DFT results

triclinic AgTl$_{2}$AsSe$_{4}$ (P1), Pb substituting for Ag (PbAg), 1 in every 4 substituted by DFT (r2SCAN) => lattice constant a 6.509 Å, unit-cell parameter b 6.714 Å, length of lattice vector c 6.850 Å, ⟨d⟩ from the doped site to its 3 NNs 2.960 Å, ΔV/V (per-atom volumes) 2.499 %